Calculated properties

| Compound | Space group | System | Theory | Remark | Result |
|---|---|---|---|---|---|
| BN | No. 216 | (110) antiphase boundary, after sliding sideways from the ideal structure, with 2×10²⁰ free holes per cm³ | r2SCAN | not checked against measurements | fault energy per unit area 6060 mJ/m² |
| Pt5/Cu(100) | - | unreacted with the surface | RPBE | the same calculation in r2SCAN+rVV10 missed its lab check; a larger cell may hold a lower, longer shape | energy of the heaped or upright form less the flat-lying form 1.21 eV |
| a-InGaZnO4 (cooling rate 3 K/ps) | - | Zn atom (bonded to 4 O; 3.53 Å from the defect) at interstitial H (charge -1; as a hydroxyl; nearest metals Ga at 2.4 Å, In at 2.5 Å, In at 2.8 Å, In at 3.2 Å and Zn at 3.3 Å) | HSE06 on r2SCAN geometries | such values missed their lab check; a learned potential made the glass; it may ionize in a larger cell; metals trap two of the electrons, and in HSE06 such forms are almost never as stable as charge +1; includes a lasting rearrangement of the glass | ⁶⁷Zn quadrupolar coupling constant C_Q -19.5 MHz |
| the gas-phase dissociative ionization e⁻ + ZrCl3(OMe) → ZrCl3 + OCH3⁺ (rearranged) + 2 e⁻ | - | - | r2SCAN-D4//ωB97X-D3(BJ) | not checked against measurements | reaction threshold energy from thermochemistry at 0 K 12.27 eV |